Simulation summary

[r2SCAN+D3(BJ)] PtSeS [P2/m]: formation energy = -0.47 eV per atom
[r2SCAN+SOC] LaScPd2 [P4/mmm]: formation energy = -0.81 eV per atom
[rev-vdW-DF2] ordered WS1.5Te0.5 [Pm]: formation energy = -0.72 eV per atom
[PET-OMat-S (machine-learned potential)] ordered Sn1.5Si0.5Pb3 [R3m]: formation energy = 0.26 eV per atom
[r2SCAN+D4] LiCd2AlSe4 [I-4] (remark: doubtful: it includes the strain energy of another functional's geometry): formation energy = -1.00 eV per atom
[mBEEF] W3Pd [Pm-3n]: formation energy = 0.18 eV per atom
[r²SCAN] Cd4Bi2O [I4/mmm]: formation energy = -0.20 eV per atom
[PET-MAD-S 1.6 (machine-learned potential)] Ti4RuAlN2 [P-6m2]: formation energy = -1.27 eV per atom
[GGA-PBEsol] VIrNi [P63/mmc]: formation energy = -0.35 eV per atom
[MACE-MPA-0 (machine-learned potential)] BeZn4S4Se [R3m]: formation energy = -0.80 eV per atom
[r2SCAN+rVV10] Y2Zn4AlGa3 [C222]: formation energy = -0.49 eV per atom
[rev-vdW-DF2] NbPt2Ag [P4/mmm] (remark: doubtful: it includes the strain energy of another functional's geometry): formation energy = -0.33 eV per atom